TiNbMnCo [P4mm] by r2SCAN => mean Bader effective charge Q_B of Ti 1.26 e, mean Bader effective charge Q_B of Nb 0.75 e, mean Bader effective charge Q_B of Mn -0.92 e, mean Bader effective charge Q_B of Co -1.09 e
Ti6CoBi2 [P-62m] by r2SCAN => maximum spin moment within an atomic sphere 0.76 Bohr magnetons
Sc5Sn3As [#193] by r2SCAN => principal component of the electric field gradient at the tin site 12.0 ×10²¹ V/m², electric field gradient asymmetry η at the tin nucleus 0.41, principal component of the electric field gradient at the arsenic site 8.45 ×10²¹ V/m², electric field gradient asymmetry η at the arsenic nucleus 0.00, unsigned quadrupole coupling constant (QCC) of As 63.5 MHz, As NQR frequency ν_NQR (highest line) 31.8 MHz
MoNF3 [#2] by HSE06 => calculated bandgap energy 3.76 eV